Computed values

- Tl$_2$TeCl$_6$ in No. 225: r²SCAN+rVV10 magnetic moment 0.00 μB/atom
- IrAl4 in C2/m: a learned potential, on a structure that the potential relaxed and DFT didn't volume by a learned potential, on a structure that it relaxed and DFT didn't 15.81 Å³ per atom, formation energy by a learned potential, on a structure that it relaxed and DFT didn't -0.504 eV per atom, energy above rivals by a learned potential, on a structure that it relaxed and DFT didn't 87 meV per atom
- Pd$_2$PtZnAl$_2$ in No. 26: r²SCAN magnetic moment 0.00 μB/atom
- Li$_2$Ca(O$_2$)$_2$ in No. 12: r²SCAN+rVV10 bulk modulus 90 GPa
- LiTiCoSi in No. 216, temperature: 900, bands: hse06, carriers: holes, doping: 19: AMSET without the carriers' screening of phonons (r²SCAN's bands fitted to HSE06's, with spin-orbit coupling) mobility of holes at 900 K by AMSET 8 cm²/(V s), mobility of holes at 900 K by AMSET along the second-best axis 8 cm²/(V s), share of polar phonons in the pure crystal's scattering of holes at 900 K 94 %, rate at which polar phonons scatter holes in the pure crystal at 900 K 138.3 per ps, mobility with 10¹⁹ holes per cm³ at 900 K by AMSET 7 cm²/(V s), conductivity with 10¹⁹ holes per cm³ at 900 K by AMSET 12 S/cm
- trifluoramine in No. 217: HSE06 calculated band gap 8.65 eV
- HfZr$_2$TiHg$_4$ in No. 123: PBEsol volume 19.8 Å³/atom
- TiGeO$_4$ in No. 13: r²SCAN bulk modulus 248 GPa
- NbCoSn half-Heusler: HSE06 calculated band gap 1.44 eV
- ThSi2-type barium digermanide: r²SCAN formation energy -0.58 eV/atom
- Be$_2$GeO$_4$ in No. 148: r²SCAN Debye mean of the sound speeds 5.26 km/s, highest sound speed in any direction 9.65 km/s, lowest sound speed in any direction 4.43 km/s, acoustic impedance of a polycrystal 33.7 MRayl, least lattice thermal conductivity at 300 K by Cahill's model 1.58 W/(m K)
- ThNi$_2$Si$_2$ in No. 139: PBEsol bulk modulus 165 GPa
- gallium antimonate in No. 109: HISS calculated band gap by HISS 3.98 eV, calculated excess of the least direct gap over the band gap by HISS 0.00 eV
- TlYS2 in R-3m: r²SCAN+rVV10 magnetic moment 0.00 μB/atom
- KVWO6 in Cc: r²SCAN magnetic moment 0.00 μB/atom
- BeGe$_2$O$_5$ in No. 58: TASK calculated excess of the least direct gap over the band gap in TASK 0.02 eV